[ωB97M-V/SMD//B3LYP-D4 with no outer waters] [Ru(C3H4N2)2(H2O)4]²⁺ in aqueous solution, octahedral, singlet, ligand bound by 2 ring N, protonated at ring N ×2; ligand, in any protonation state: imidazole: Ru–N(ring) WBI = 0.47, minimum Ru–water Wiberg bond order = 0.23, largest Ru–O(water) Wiberg bond index = 0.29